First-principles data

Task: estimate the DFT-LDA result for TiO₂ in the rutile structure with Al on 2 of the Ti sites and 1 O site left vacant in 8 formula units ((101) film held at 50% of the full epitaxial strain for a RuO₂ substrate, most favorable configuration found, space group P1, ideal rutile coordinate system) (remark: not checked against measurements; the film keeps a shear from its dopants' order; undoped rutile TiO2 comes out much too soft; includes local shifts around the defects).
Answer: ionic polarisation using formal charges 11.1 μC cm⁻²

Q: What does GGA-PBEsol give for rutile TiO2 with 1 Bi for Ti and 1 F for O in 16 formula units (lowest arrangement found, stress-free, space group P1, the ideal rutile cell's axes a ≤ b) (remark: not checked against measurements; the rutile cell can't hold a distortion that may lower it; functionals disagree on whether it's polar; the cell is polar, so this may be a frozen ferroelectric's response; undoped rutile TiO2 comes out much too soft; includes local shifts around the defects)?
A: The ionic polarisation using formal charges is 11.1 μC cm⁻².

Task: estimate the r2SCAN+rVV10 result for Bi/Sc co-doped CaTiO₃ perovskite (4 Bi replacing Ca and 4 Sc replacing Ti per 8 f.u.) (single SQS, fully relaxed, space group Cc, pseudocubic a ≤ b ≤ c) (remark: not checked against measurements; the perovskite cell's tilts and polarity may come from its cation order; the cell is polar, so this may be a frozen ferroelectric's response; includes local shifts around the defects).
Answer: ionic polarisation using formal charges 47.8 μC cm⁻²

Q: What does GGA-PBEsol give for Pb-alloyed BaTiO₃ perovskite with 6 Pb on the Ba sublattice per 8 formula units (one special quasirandom structure relaxed to zero stress, space group P4mm, pseudocubic a ≤ b ≤ c) (remark: not checked against measurements; the cell is polar, so this may be a frozen ferroelectric's response; includes local shifts around the defects)?
A: The ionic polarisation using formal charges is 49.5 μC cm⁻².

Task: estimate the DFT-LDA result for perovskite BaTiO₃ with 1 In and 1 Ta both substituting for Ti per 8 formula units (zero-stress geometry with Cm symmetry, lowest-energy atomic arrangement found, axes chosen so that a_pc ≤ b_pc ≤ c_pc) (remark: not checked against measurements; the cell is polar, so this may be a frozen ferroelectric's response; includes local shifts around the defects).
Answer: ionic polarisation using formal charges 16.9 μC cm⁻²

Q: What does GGA-PBEsol give for Ruddlesden-Popper Sr5Ti4O13 with 1 La for Sr and 1 Sc for Ti in 2 formula units (lowest arrangement found, stress-free, space group P1, the ideal Ruddlesden-Popper cell's axes a ≤ b) (remark: not checked against measurements; the cell is polar, so this may be a frozen ferroelectric's response; includes local shifts around the defects)?
A: The ionic polarisation using formal charges is 5.2 μC cm⁻².